Computed values

Compound & Space group & System & Functional & Remark & Result \\
\hline
orthorhombic C$_3$CrTaZr & Imm2 & substitutional boron on the carbon site (B$_\text{C}$) (site 1 of 3), site fraction 1/15 & DFT-r2SCAN & - & density of states within about 0.4 eV of the Fermi level 0.278 states/eV per atom; spin polarisation near the Fermi level 40.17 %; net spin moment of the cell 11.98 μB; largest spin moment on one atom 2.389 μB \\
Ti6Rh7Al16 & Fm-3m & neutral Rh-on-Ti antisite, 29-atom cell & rev-vdW-DF2 & - & density of states within about 0.4 eV of the Fermi level 0.508 states/eV per atom \\
orthorhombic Si$_8$Ta$_2$TiZr & Amm2 & - & SCAN+rVV10 & - & density of states within about 0.4 eV of the Fermi level 0.389 states/eV per atom \\
orthorhombic CoGe$_2$NiTi$_2$ & Pmc2$_1$ & - & HISS & - & density of states within about 0.4 eV of the Fermi level 0.386 states/eV per atom \\
ZrPdIn5 & P4/mmm & Ni substituting for Pd, 1 in 4 & DFT (LDA) & - & density of states within about 0.4 eV of the Fermi level 0.506 states/eV per atom \\
tetragonal Al$_2$NbPd$_9$ & P4/mmm & substitutional indium on the palladium site (In$_\text{Pd}$) (site 2 of 4), site fraction 1/36 & DFT-r2SCAN & - & density of states within about 0.4 eV of the Fermi level 0.232 states/eV per atom \\
hexagonal AlGaPZr$_6$ & P-6 & - & DFT-HSE06 & - & density of states within about 0.4 eV of the Fermi level 0.654 states/eV per atom; shear modulus (Hill average) 70.98 GPa; Young's modulus (Hill average) 179.0 GPa; highest zone-centre vibration of the computed cell 374.0 cm⁻¹; energy of mixing from Zr6Al2P and Zr6Ga2P in the P-62m structure 2.008 meV/atom; Poisson's ratio (Hill average) 0.261 \\
cubic CuIrPdTi & F-43m & substitutional cobalt on the iridium site (Co$_\text{Ir}$), site fraction 1/8 & DFT-r2SCAN & - & density of states within about 0.4 eV of the Fermi level 0.383 states/eV per atom; spin polarisation near the Fermi level -0.70 %; net spin moment of the cell 0.551 μB; largest spin moment on one atom 1.568 μB \\
trigonal AuY$_3$Zn$_2$ & P-3m1 & substitutional silver on the gold site (Ag$_\text{Au}$), site fraction 1/6 & DFT-HSE06 & - & density of states within about 0.4 eV of the Fermi level 0.556 states/eV per atom \\
LaRh6Sn4 & P-6m2 & - & HISS & - & density of states within about 0.4 eV of the Fermi level 0.286 states/eV per atom \\
trigonal Cr$_4$Te$_8$V & P-3m1 & substitutional titanium on the chromium site (Ti$_\text{Cr}$) (8-fold site), site fraction 1/8 & DFT-PBEsol & - & density of states within about 0.4 eV of the Fermi level 0.530 states/eV per atom; spin polarisation near the Fermi level 55.38 %; net spin moment of the cell 22.92 μB; largest spin moment on one atom 2.962 μB \\
orthorhombic HfMo$_2$Si$_8$W & Cmmm & neutral vacancy on the molybdenum sublattice (V$_\text{Mo}$), supercell of 24 atoms & DFT-PBEsol & - & density of states within about 0.4 eV of the Fermi level 0.312 states/eV per atom \\
rhombohedral HgIr$_3$La$_2$ & R-3m & - & DFT-r2SCAN & - & density of states within about 0.4 eV of the Fermi level 0.679 states/eV per atom \\
tetragonal Ir$_2$Zr & I4$_1$/amd & substitutional tantalum on the zirconium site (Ta$_\text{Zr}$), site fraction 1/8 & DFT-PBEsol & - & density of states within about 0.4 eV of the Fermi level 0.564 states/eV per atom \\
monoclinic AuCuV$_{10}$ & C2/m & - & vdW-DF2 & - & density of states within about 0.4 eV of the Fermi level 1.226 states/eV per atom; energy of mixing from V5Au and V5Cu in the Cmmm structure -0.621 meV/atom \\
tetragonal Al$_3$CuLa$_2$Zn$_4$ & P-4m2 & neutral copper-on-aluminum antisite (Cu$_\text{Al}$) (5-fold site), supercell of 30 atoms & DFT-HSE06 & - & density of states within about 0.4 eV of the Fermi level 0.425 states/eV per atom \\
corundum-type O$_3$V$_2$ & R-3c & substitutional chlorine on the oxygen site (Cl$_\text{O}$), site fraction 1/24 & GAM & doubtful: the result may owe much to the strain of another method's geometry & density of states within about 0.4 eV of the Fermi level 0.681 states/eV per atom \\
monoclinic Ir$_4$Si$_4$Ta$_3$Zr & Pm & - & DFT-HSE06 & - & density of states within about 0.4 eV of the Fermi level 0.289 states/eV per atom \\
orthorhombic Ag$_3$HfPt$_2$Sc$_2$ & Amm2 & - & DFT-PBEsol & - & density of states within about 0.4 eV of the Fermi level 0.577 states/eV per atom; shear modulus (Hill average) 51.60 GPa; Young's modulus (Hill average) 135.7 GPa; highest zone-centre vibration of the computed cell 249.4 cm⁻¹; energy of mixing from Sc3Pt2Ag3 and Hf3Pt2Ag3 in the P-62m structure -3.770 meV/atom; Poisson's ratio (Hill average) 0.315 \\
orthorhombic AlAs$_3$GaIn$_2$N & Aem2 & - & TM & - & density of states within about 0.4 eV of the Fermi level 0.059 states/eV per atom \\
AuAl & P4/nmm & neutral C interstitial, 32-atom cell & r2SCAN+SOC & - & density of states within about 0.4 eV of the Fermi level 0.216 states/eV per atom \\
tetragonal Pd$_2$Si$_2$Zr & I4/mmm & substitutional arsenic on the silicon site (As$_\text{Si}$), site fraction 1/10 & DFT (LDA) & - & density of states within about 0.4 eV of the Fermi level 0.493 states/eV per atom \\
bcc Au & - & - & DFT-r2SCAN & - & density of states within about 0.4 eV of the Fermi level 0.269 states/eV per atom \\
monoclinic As$_6$B$_2$Ga$_3$In & Pm & substitutional phosphorus on the arsenic site (P$_\text{As}$) (site 3 of 6), site fraction 1/12 & DFT-PBEsol & - & density of states within about 0.4 eV of the Fermi level 0.050 states/eV per atom \\